Calculated properties

r2SCAN gives TmZn3 (Pnma) an atomic volume of 17.4 Å³/atom. r2SCAN+rVV10 gives ThSb (Pm-3m) a theoretical band gap E_g of 0.00 eV. r2SCAN gives MoO3 (Pc) a maximum thickness-mode coupling k_t² for longitudinal bulk acoustic waves of 69.1 %, a largest d_33 over all crystal orientations of 181.5 pC/N, a largest e_33 over all crystal orientations of 4.12 C m⁻², a maximum e31,f of 6.23 C m⁻², a maximum longitudinal piezoelectric voltage coefficient of 178.4 mV m/N and a maximum energy harvesting figure of merit e31,f²/ε of 73.1 GPa. r2SCAN gives TlAu2Sb (P-6m2) a heat of formation of -0.03 eV atom⁻¹. r2SCAN+rVV10 predicts that CuKTe (P6_3/mmc) has an orientationally averaged coefficient of linear thermal expansion α_L at 300 K from fully quasiharmonic r²SCAN calculations of 23.3 ppm/K, a r²SCAN fraction of the positive part of CTE(300 K) compensated by modes with γ_i < 0 of 1 % and an adiabatic compression heating coefficient at 300 K calculated with r²SCAN including dispersion of 12.9 K/GPa. r2SCAN+rVV10 gives RbHfSe2 (R-3m) a density of 6.78 g/cm³, a decomposition energy ΔE_d (compound minus competing phases) of 53 meV atom⁻¹, a cohesive energy per atom of 4.70 eV atom⁻¹ and a DOS(E_F) of 0.39 per eV per atom. r2SCAN+rVV10 gives CaAu2 (Imma) a spectral width of the hyperbolic region of 0.00 eV, a C* value in CIELAB colour space of 7, a color coordinate L* of 79, an a* (+ red, − green) of -7, a color coordinate b* of 2 and a smallest principal plasma frequency ħω_p of 4.66 eV. HSE06 gives CdNa2GeS4 (I-4) a theoretical E_g^dir of 3.41 eV.